Calculated properties

gaseous MoBr3 | PBE0-D3(BJ) | molecular dipole moment: 0.00 D | HOMO level: -7.13 eV | calculated E_gap (HOMO-LUMO): 3.49 eV | zero-point vibrational correction: 6.4 kJ mol⁻¹ | S°(298 K): 373 J/(mol K) | calculated harmonic wavenumber of the strongest IR absorption band: 332 cm^-1
H2O adsorbed on fluorinated anatase TiO2(001), with 4.7 terminal F per nm², coverage 0.78 per nm², intact | rev-vdW-DF2//r2SCAN+rVV10 (remark: not checked against measurements; the real surface's reconstruction is left out) | adsorption energy, defined as E(adsorbate/surface) − E(surface) − E(free adsorbate): -0.83 eV
originally adsorbate-free Si(100) with buckled dimer rows in p(2×2) order, with 8.5 F nm⁻² added by adsorption, 1.18 nm² cell | r2SCAN+rVV10 (remark: a rebuilt layer, which a real surface needn't reach) | back bonds broken per computational cell: 1
osbornite (TiN), substitutional copper on the titanium site | r2SCAN meta-GGA (remark: not checked against measurements) | Ω_rel: 0.3 Å³ | slope of the defect formation energy versus biaxial strain in the (001) plane (tensile positive): -9 meV/% | slope of defect formation energy vs. axial tensile strain, uniaxial stress in the [100] direction: -4 meV/%